First-principles data

Calculations on Au$_{2}$GeSe$_{2}$S(1 1 0) in No. 36 with r2SCAN+rVV10 (remark: perhaps lowered by a distortion) yield a surface energy of 0.33 J/m².

Calculations on the (0001) surface of Ba2SrV2O8 in R-3m with r²SCAN yield a surface energy of 0.57 J/m².

With r²SCAN, we obtain for Ti$_{3}$N$_{2}$(01$\bar{1}$2) in No. 167 a surface energy of 2.27 J/m².

Calculations on SrAl$_{2}$Si$_{2}$(11$\bar{2}$0) in No. 164 with r²SCAN yield a surface energy of 0.84 J/m².

With r²SCAN, we obtain for SrPd$_{2}$Al(1 0 1) in No. 62 a surface energy of 0.76 J/m².

Calculations on the (11-1) surface of Ni5B2 in C2/c (no spin) with RPBE yield a surface energy of 1.95 J/m².

Calculations on Ba$_{4}$OF$_{6}$(2 0 1) in No. 137 with r²SCAN yield a surface energy of 0.37 J/m².

With r²SCAN, we obtain for ScPdGe(11$\bar{2}$1) in No. 189 a surface energy of 1.38 J/m².

With r2SCAN+rVV10, we obtain for Hg$_{3}$TeS$_{2}$(1 1 2) in No. 44 a surface energy of 0.34 J/m².

With r2SCAN+rVV10, we obtain for Rb$_{3}$NbTe$_{2}$Se$_{2}$(1 0 1) in No. 62 a surface energy of 0.27 J/m².

Calculations on Sr$_{5}$LaO$_{6}$(1 3 0) in No. 12 with r²SCAN yield a surface energy of 0.62 J/m².

With r²SCAN, we obtain for WCr$_{2}$(1 1 6) in No. 139 (nonmagnetic calculation) a surface energy of 3.66 J/m².

Calculations on BiCuW$_{2}$O$_{8}$(0 0 1) in No. 2 with r²SCAN yield a surface energy of 0.45 J/m².

Calculations on the (113) surface of ZrNiGe2 in P4/nmm with r²SCAN yield a surface energy of 1.56 J/m².

With r²SCAN, we obtain for Zr$_{2}$MnFe$_{3}$(10$\bar{1}$3) in No. 194 a surface energy of 2.23 J/m².

Calculations on the (110) surface of Ni2Se in P4/nmm (no spin) with r²SCAN (remark: perhaps lowered by a distortion) yield a surface energy of 0.63 J/m².

Calculations on the (010) surface of PbCu2CdSe3S in Cm with r²SCAN yield a surface energy of 0.33 J/m².

With r2SCAN+rVV10, we obtain for BaCaTi$_{2}$O$_{6}$(1 2 0) in No. 38 a surface energy of 1.46 J/m².

Calculations on CrGeSbO$_{6}$(1 0 1) in No. 102 with r2SCAN+U (remark: may be polar) yield a surface energy of 1.75 J/m².

With r2SCAN+rVV10, we obtain for the (20$\bar{2}$1) facet of triazidoheptazine (C$_{6}$N$_{16}$) in No. 176 a surface energy of 0.17 J/m².

With r²SCAN, we obtain for Mg$_{4}$NiRh$_{3}$(01$\bar{1}$8) in No. 166 (nonmagnetic calculation) a surface energy of 1.66 J/m².

With r²SCAN, we obtain for Ba$_{5}$Nb$_{2}$O$_{10}$(0 0 1) in No. 36 (remark: may be polar) a surface energy of 1.22 J/m².

Calculations on the (01-12) surface of Rb4SrI6 in R-3c with r2SCAN+rVV10 yield a surface energy of 0.22 J/m².

Calculations on SrPdSi(11$\bar{2}$4) in No. 194 with r²SCAN yield a surface energy of 0.92 J/m².

Calculations on the (3 3 2) facet of dihafnium silicide (Hf$_{2}$Si) in No. 140 with LDA yield a surface energy of 2.51 J/m².

With r2SCAN+U, we obtain for the (101) surface of CaMnO3 in Pnma (remark: may be polar) a surface energy of 1.46 J/m².

Calculations on the (010) surface of CsAuTe in Pmma with r2SCAN+rVV10 yield a surface energy of 0.33 J/m².

With r²SCAN, we obtain for Sr$_{2}$TmBiO$_{6}$(0 0 1) in No. 14 a surface energy of 1.17 J/m².

With r²SCAN, we obtain for Nd$_{2}$Au$_{5}$Zn$_{5}$(1 1 2) in No. 47 a surface energy of 1.16 J/m².

With r²SCAN, we obtain for Fe$_{4}$Ir(1 2 1) in No. 87 a surface energy of 2.54 J/m².

Calculations on the (10-1) surface of Sr2MgTeO6 in C2/m with r²SCAN yield a surface energy of 1.42 J/m².

With r²SCAN, we obtain for α-sodium molybdate(3 1 0) a surface energy of 0.58 J/m².